Computed values

LiAsF$_6$ (R-3) by PBE+D3 -> electron effective mass 1.28 m_0
MgZnSc$_4$Se$_8$ (F-43m), biaxial ε$_∥$ = -1%, (001) plane by DFT-PBEsol -> electron effective mass 0.25 m_0
CaF$_2$ (Fm-3m), biaxial ε$_∥$ = +1%, (111) plane by DFT-PBE -> electron effective mass 0.56 m_0
Ti$_3$Hf$_3$N$_8$ (Imm2) by DFT-PBE -> electron effective mass 0.40 m_0
MgCdGe2O4 (P4mm) by DFT (LDA) -> electron effective mass 0.82 m_0
AlInGa2O6 (R3) by DFT (LDA) -> electron effective mass 0.26 m_0
Ga2AlN3 (P3m1), +1.5% uniaxial strain along [11-20] by DFT (LDA) -> electron effective mass 0.22 m_0
Y2Ga5N7 (R-3m) by DFT-PBEsol -> electron effective mass 0.27 m_0
Sn$_5$Ge$_3$O$_8$ (Imm2) by DFT (LDA) (remark: doubtful: the gap is so narrow that the bands may be inverted) -> electron effective mass 0.25 m_0
ScSbO$_4$ (Cmmm), sheared by +1.8% between the [001] and [010] axes by DFT (LDA) -> electron effective mass 0.32 m_0
La$_2$ScAlO$_6$ (P4/mmm), P = 6 GPa by DFT-r2SCAN -> electron effective mass 0.58 m_0
Sr$_2$HfSnO$_6$ (C2/m) by DFT-PBE -> electron effective mass 0.39 m_0
CdSiO$_3$ (R32) by DFT-PBE -> electron effective mass 0.27 m_0
CsAlSe2 (Fd-3m) by DFT-PBEsol -> electron effective mass 0.18 m_0
Pb$_3$HfTi$_2$O$_9$ (P4/mmm) by DFT-PBE -> electron effective mass 0.75 m_0
cubic AuCa2N (Fm-3m, #225), at 5 GPa by WC (remark: doubtful: the gap is so narrow that the bands may be inverted) -> electron effective mass 0.13 m_0
orthorhombic ZnSiN$_2$ (Pna2$_1$), uniaxially strained by -2% along [010] by DFT-PBEsol -> electron effective mass 0.34 m_0
BaLa$_2$ZrO$_6$ (P2$_1$/c), uniaxially strained by -1% along [010] by DFT-PBEsol -> electron effective mass 0.65 m_0
CdZn$_2$S$_3$ (P3m1), +1.6% biaxial strain in (0001), no Poisson relaxation by DFT-PBE -> electron effective mass 0.15 m_0
Ba$_2$SrTi$_3$O$_9$ (Cmmm), biaxial ε$_∥$ = +3%, (001) plane by DFT-PBE -> electron effective mass 0.62 m_0
YSeH (P-6m2), biaxial ε$_∥$ = +0.5%, (0001) plane by mBJ+SOC -> electron effective mass 0.31 m_0
Hf$_2$GeSiO$_8$ (Imm2) by DFT-PBE -> electron effective mass 0.40 m_0
BiAlO3 (R3m), +1% biaxial strain in the (0001) plane by GLLB-SC -> electron effective mass 0.36 m_0
SnC$_2$O$_6$ (C222) by DFT (LDA) -> electron effective mass 0.69 m_0